Calculated properties

formula	space group	system	method	remark	result
protolytic elimination of H2 from SiH(CH3)3 + HCOOH to form Si(CH3)3(OCHO) in the gas phase	-	-	ωB97M-V//ωB97X-D3(BJ)	-	298 K reaction enthalpy -99.2 kJ/mol; Gibbs free energy of reaction at 100 °C and 1 bar -84.1 kJ/mol; Gibbs free energy of reaction at 200 °C and 1 bar -80.2 kJ/mol; Gibbs free energy of reaction at 300 °C and 1 bar -76.6 kJ/mol; Gibbs free energy of reaction at 400 °C and 1 bar -73.3 kJ/mol
F-loss channel forming SiH2F⁻ in DEA to gaseous SiH2F2	-	-	B2GP-PLYP-D3(BJ)//ωB97X-D3(BJ)	not checked against measurements	thermochemical threshold at 0 K 5.43 eV
gas-phase dissociative ionization e⁻ + PH(tBu) → PH + tBu⁺ + 2 e⁻	-	-	r2SCAN-D4//ωB97X-D3(BJ)	not checked against measurements	thermochemical threshold at 0 K 9.12 eV
Ir(111) with one fcc-bound O atom per four top-layer Ir atoms (2×2 periodicity)	-	O atom (bonded to C, and to Ir of the surface) of intact adsorbed acetic acid, coverage = 0.98/nm2	r2SCAN on r2SCAN+rVV10 geometries	at best metastable, as a reacted form is lower	net Bader charge of the oxygen atom in the ground state -1.17 e; Bader charge of O with the core hole (hole charge included) -0.72 e; change in adsorbate Bader electron population from the ground state to the core-hole state (overestimates electron transfer) 0.49
fluorinated silicate glass (SiOF) containing 7 at.% F (Si36F8O68 cell)	-	one He atom, one amorphous cell, at its Si7O7 ring bottleneck, nearest atom 2.1 Å from the center in the gas-free matrix, minimum penetrant–matrix distance He–O 2.37 Å	rev-vdW-DF2 on r2SCAN+rVV10 geometries	not checked against measurements; the glass is a bond-switching model	Ea for permeation (highest transition state on the easiest route through the glass vs. the free gas) 0.19 eV; activation energy for diffusion, from the most stable site to the top of the easiest path through the glass 0.25 eV
Cu3Pt9B5	No. 189	r2SCAN-relaxed structure	HSE06 + Boltzmann transport with a constant mean free path	not checked against measurements	three-axis average of the transverse orbital MR at a field-mean free path product of 100 T nm 1.6 %; three-axis average of the transverse orbital MR at a field-mean free path product of 1000 T nm 53 %; orbital magnetoresistance with field parallel to current (average of three axes, B times mean free path = 100 T nm) 0.70 %; orbital magnetoresistance with field parallel to current (average of three axes, B times mean free path = 1000 T nm) 23 %
intact Hf–O bond near the amorphous HfO2/amorphous InGa3Zn2O8 interface	-	3.0 Å into the amorphous HfO2 from interface 1, total charge 0, reaction: Hf-O + H2 → Hf-H + H-O	r²SCAN	one path at one site in one model; the reactants have a lower arrangement; the products have a lower arrangement; only H's modes are counted; not checked against measurements	ZPE correction to the forward barrier (H) -0.082 eV; ΔZPE of the forward barrier for D -0.058 eV; ΔZPE of the reverse barrier with hydrogen -0.131 eV; ΔE_ZPE,rev (D) -0.093 eV; ZPE correction to the reaction energy (H) 0.049 eV; ZPE(final state) − ZPE(initial state), D isotope 0.034 eV
interstitial O at the coincidence interface of IrAl(110) with Ta-terminated WC-type TaN(0001)	-	interfacial solute density of one atom per 1.14 nm², 9:16 surface cells in coincidence at 5.9°, TaN side strained by -0.4% and -4.2%	GGA-PBEsol	the same calculation in r2SCAN missed its lab check; an idealized interface, with no sites tried inside the TaN; the conductor would break within itself first	free-surface minus interface segregation energy per solute atom (Rice-Wang, negative = embrittling), with the solute on the TaN fracture surface -2.97 eV
tetragonal (P42/nmc) HfO2	-	clamped to the polar phase's (101) plane at -1% biaxial strain, in its own lowest orientation	GGA-PBEsol	the same calculation in r2SCAN+rVV10 missed its lab check	total energy difference with respect to the Pca2_1 ferroelectric film 78.7 meV per formula unit
amorphous In-Ga-Zn oxide (In:Ga:Zn = 2:2:1)	-	Ga atom (bonded to 4 O at 1.84 to 1.90 Å), defect-free, quenched sample 8	HSE06 on r2SCAN geometries	such values missed their lab check; a learned potential made the glass; the sign means little, as η is near 1	C_Q(⁷¹Ga) 10.5 MHz
aqueous cleavage of the Si-H bond of Si(OSiH3)3-H (a cluster model of silicon's native oxide) by HF with H3O⁺	-	associative mechanism, 3 additional explicit waters, preformed etchant complex at 1 mol/L	ωB97M-V/SMD//B3LYP-D4	this method missed its lab check	electronic energy ΔE of the prereaction complex referenced to the free reactants -32.3 kJ/mol; electronic energy of the first saddle point (Si–F bond making with 2 H transfers) relative to the separated-reactant asymptote -2.3 kJ/mol; electronic energy of the adduct intermediate relative to the separated reactants -14.1 kJ/mol; ΔE‡_elec (separated reactants → TS2, Si–H bond rupture with H transfer) 24.4 kJ/mol; E_elec(PC) rel. to isolated reactants -117.0 kJ/mol
clean (0001) surface of ruthenium	-	reaction RuO4 → RuO3* + O* at a full inhibitor layer of iodoethane (bound by EtI → C2H4* + I* + ½ H2; 2.5 per nm²), 1.57 nm² slab cell, gas phase at 10 Pa	transition-state theory on r2SCAN+rVV10	not checked against measurements; from a constrained structure, not a true saddle; the inhibitors move aside, over an unknown barrier; with estimated vibrations	common logarithm of the rate coefficient for the reverse process (per second) at 250 °C 8.8; log10 of the reaction probability at 250 °C 0.0
sodium–scandium neutral-atom pair in isolation	-	lowest-lying state found, measured from the free-atom dissociation limit	scalar-relativistic r2SCAN	not checked against measurements	interaction energy at a separation of 0.9 Å 86.38 eV; interaction energy at a separation of 1 Å 60.04 eV; interaction energy at a separation of 1.1 Å 41.22 eV; interaction energy at a separation of 1.2 Å 28.11 eV; interaction energy at a separation of 1.3 Å 19.14 eV; interaction energy at a separation of 1.4 Å 13.04 eV
the reaction WOCl4* + BH2* → WOCl3* + BH2Cl* on W(110)	-	-	r2SCAN+rVV10//rev-vdW-DF2	this method puts whole depositions too far uphill	ΔE_rxn (species adsorbed separately) -0.30 eV
Ni4Ti3	No. 148	r2SCAN-relaxed structure	GGA-PBEsol	-	resistivity–mean free path product for transport along a, constant-λ approximation 20.1 ×10⁻¹⁶ Ω m²; ρλ along the c axis at constant λ 12.5 ×10⁻¹⁶ Ω m²; ρλ (constant λ, from direction-averaged σ) 16.7 ×10⁻¹⁶ Ω m²
amorphous Si3N4 with surface densities of 4.3 NH2 and 4.3 NH per nm²	-	reaction [C5H7O2]* + HfCp(NMe2)3 → NMe2* + [C5H7O2]Hf(C5H5)(NMe2)2 (HfCp(NMe2)3 = (cyclopentadienyl)tris(dimethylamido)hafnium) at a full inhibitor layer of acetylacetone (enol) (bound by Hacac + NH2* → C5H7O2* + NH3; 3.4 per nm²), less one molecule per cell,, 1.16 nm² slab cell, gas phase at 10 Pa	transition-state theory on r2SCAN+rVV10	not checked against measurements; from a constrained structure, not a true saddle; its edge-sharing tetrahedra may be unusually reactive; one patch of a glass that a learned potential made; the slab has a lower form; with estimated vibrations	log₁₀ of the Arrhenius prefactor for the surface reaction starting from the adsorbed state, in s⁻¹, at 250 °C 11.0; log10 of the surface reaction rate constant relative to the adsorbed state, k in s⁻¹, T = 250 °C -30.5
a 4-atom Cu cluster on bare ZrN(100)	-	lowest flat-lying form	r2SCAN+rVV10	the flat form isn't level	smallest Cu-Cu separation within the cluster 2.34 angstrom; closest contact with a surface N atom 1.94 angstrom; Q_Bader of the cluster -1.22 e; net spin magnetisation of the cluster by Hirshfeld partitioning 0.0 μ_B; adhesion energy of the cluster to the support, without cluster relaxation energy (positive = attractive) 6.36 eV
a-TiO2 with an OH site density of 4.1 sites/nm²	-	reaction O-[C4H12NSi]* + Ti(NMe2)4 → O-Ti(NMe2)3* + [C4H12NSi]NMe2* (Ti(NMe2)4 = tetrakis(dimethylamido)titanium) at a full inhibitor layer of bis(dimethylamino)dimethylsilane (bound by SiMe2(NMe2)2 + H* → SiC4H12N* + C2H7N; 2.0 per nm²), less one molecule per cell,, 1.46 nm² slab cell, gas phase at 10 Pa	transition-state theory on r2SCAN+rVV10	not checked against measurements; from a constrained structure, not a true saddle; one patch of a glass that a learned potential made; the product can fall back, so it assumes a further step that takes 1 s; the true top may be higher; with estimated vibrations	log10 of net reaction events per site per second at 150 °C, disregarding competing reactions -13.6; log10 of net reaction events per site per second at 250 °C, disregarding competing reactions -12.5; log10 of net reaction events per site per second at 350 °C, disregarding competing reactions -13.1
the gas-phase dissociative electron attachment e⁻ + WCl(OH) → WCl⁻ + OH	-	-	B2GP-PLYP-D3(BJ)//ωB97X-D3(BJ)	not checked against measurements; a ground state's spin is unsure	thermochemical threshold at 0 K 3.72 eV
zinc-blende GaP	F-43m	vacancy of Ga, charge 0, spin 3/2, about Td symmetry, nucleus: P with 3 Ga at 2.36 Å, with the most spin, mean of 4 alike	r2SCAN on HSE06 geometries	-	local spin population from Voronoi analysis 0.503 electrons
the gas-phase dissociative ionization e⁻ + AlMe2(NHtBu) → AlMe2 + NHtBu⁺ (rearranged) + 2 e⁻	-	-	B2GP-PLYP-D3(BJ)//ωB97X-D3(BJ)	not checked against measurements	thermochemical threshold at 0 K 9.29 eV
IGZO	No. 10	O vacancy complexed with a Zn vacancy, chemically ordered cations, lowest-energy relaxed structure in each charge state	DD-r2SCAN	the supercell may bias an open shell's anisotropy; not checked against measurements	dΔE_f/dε for (001) in-plane biaxial strain (positive in tension), q = +1, εF = 0 at the VBM -116 meV/%; dE_f/dε (uniaxial stress ∥ [100], tensile ε > 0, q = +1, EF = E_VBM) -78 meV/%
reaction CH2NH2* → CH2* + NH2* on Mo/Si-terminated tetragonal MoSi2(110)	-	-	RPBE//rev-vdW-DF2	-	forward barrier Ea,fwd, referenced to the adsorbed reactant 1.21 eV
a-In–Ga–Zn–O with cation ratio In:Ga:Zn = 4:2:3	-	Zn atom (neighbours O at 1.94, 1.97 and 1.99 Å; H at 1.70 Å; nearest metal In at 2.97 Å; 1.7 Å from the defect) at an O vacancy holding one H (charge +1; as H on metal; the missing O was bonded to 1 In, 1 Ga and 2 Zn; nearest metals Zn at 1.8 Å, Zn at 2.1 Å, In at 2.5 Å, Ga at 2.9 Å and Zn at 3.4 Å)	r2SCAN ΔSCF	not checked against measurements; a learned potential made the glass; without the cell's charged background, about 0.2 eV higher per unit of positive charge	core-electron binding energy shift ΔCEBE of Zn 2p from the Zn mean in the defect-free film 0.29 eV
sodium–magnesium neutral-atom pair in isolation	-	lowest-energy state found, zero impact parameter, as a function of c.m. collision energy	scalar-relativistic r2SCAN	not checked against measurements	r_min(E = 1 eV) 2.249 angstrom; r_min(E = 3 eV) 1.850 angstrom; r_min(E = 10 eV) 1.346 angstrom; r_min(E = 30 eV) 1.043 angstrom; r_min(E = 100 eV) 0.789 angstrom; r_min(E = 300 eV) 0.541 angstrom
clean (110) surface of molybdenum	-	reaction MoCl5 → MoCl4* + Cl* at a full inhibitor layer of ethanethiol (bound by EtSH → C2H5S* + ½ H2; 5.9 per nm²), supercell area of 1.54 nm²	r2SCAN+rVV10	not checked against measurements; the inhibitors move aside, over an unknown barrier	reaction energy from the separated reactants to the adsorbed products -1.75 eV
gas-phase dissociation RhMe(CO)2⁺ → Rh(CO)2⁺ + CH3	-	-	ωB97M-V//ωB97X-D3(BJ)	not checked against measurements; a ground state's spin is unsure	dissociation energy (T = 0 K) 2.25 eV
α-cristobalite SiO2(101) with single silanols (one OH per surface Si) at 4.9 per nm²	-	reaction Hf-O-H* + Hf(NMe2)4 → Hf-O-Hf(NMe2)3* + HNMe2 (next cycle's ligand exchange; following O-H* + HfCl4 → O-HfCl3* + HCl and then O-HfCl3* + H2O → O-HfCl2(OH)* + HCl and then O-HfCl2(OH)* + H2O → O-HfCl(OH)2* + HCl and then O-HfCl(OH)2* + H2O → O-Hf(OH)3* + HCl; the grafted Hf is bonded to one O and one OH of the surface), surface supercell of 1.63 nm²	rev-vdW-DF2//r2SCAN+rVV10	not checked against measurements	adsorption energy prior to reaction, negative for binding -1.82 eV; reaction energy for the lowest-energy site found, between separated reactants and separated products -1.51 eV
gaseous SiHClBrI	-	name: bromochloroiodosilane	r2SCAN-D4//ωB97X-D3(BJ)	-	adiabatic ionisation potential (AIP) 9.57 eV
Zn/Hf co-substituted wurtzite GaN with cation-site fractions of 8.33% Zn and 8.33% Hf	-	fully relaxed, single Ga40Zn4Hf4N48 SQS	r²SCAN	not checked against measurements	a-axis length 3.227 angstrom; c-axis lattice constant 5.203 angstrom
gaseous GaCl2(OH2)	-	name: aquadichlorogallium	CCSD(T)//ωB97X-D3(BJ)	not checked against measurements	vertical IP 8.55 eV; adiabatic ionisation potential (AIP) 6.93 eV; vertical electron affinity EA_v 1.84 eV; adiabatic EA (anion relaxes to weakly associated fragments) 2.99 eV; VDE (fragmented anion, loosely held together) 4.23 eV
wurtzite gallium nitride	No. 186	Ge on the Ga site complexed with the H interstitial, overall spin moment 0 μB when the defect charge is +2, 1 μB when it is +1, metastable arrangement when it is +2	r²SCAN	one charge is never the lowest (negative U); the pair isn't bound at some charges	ΔQ (+2/+1) 5.35 amu^½ Å; ΔR_max between charge states +2 and +1 0.53 angstrom